Computed values

We ran PBEsol on r²SCAN geometries on solute Ir atoms in NbSi$_{2}$ (P6$_{2}$22) (Δμ$_{i}$ ≤ 0 and vacancy E$_{f}$ ≥ 0 as the only bounds on the rich limits, no limits from other compounds) (remark: the same calculation in r2SCAN missed its lab check; this route is in doubt) and found that its equilibrium activation energy of diffusion by Nb vacancies, from its most stable site (Nb-rich) is 9.13 eV and its equilibrium activation energy of diffusion by Nb vacancies, from its most stable site (Si-rich) is 6.51 eV. When dissolved Zn in NbN (P-6m2) (rich limits set by the pure elements or spontaneous vacancies, ignoring other compounds) is calculated with PBEsol on r²SCAN geometries (remark: the same calculation in r2SCAN missed its lab check), the equilibrium activation energy of diffusion by Nb vacancies, from its most stable site (Nb-rich) is 5.69 eV, the equilibrium activation energy of diffusion by N vacancies, from its most stable site (Nb-rich) is 5.97 eV, the equilibrium activation energy of diffusion by Nb vacancies, from its most stable site (N-rich) is 3.03 eV and the equilibrium activation energy of diffusion by N vacancies, from its most stable site (N-rich) is 13.96 eV. When solute Mn atoms in N$_{3}$Nb$_{4}$ (I4/mmm) (Δμ$_{i}$ ≤ 0 and vacancy E$_{f}$ ≥ 0 as the only bounds on the rich limits, no limits from other compounds) is calculated with PBEsol on r²SCAN geometries (remark: the same calculation in r2SCAN missed its lab check), the equilibrium activation energy of diffusion by Nb vacancies, from its most stable site (Nb-rich) is 5.40 eV and the equilibrium activation energy of diffusion by Nb vacancies, from its most stable site (N-rich) is 3.36 eV.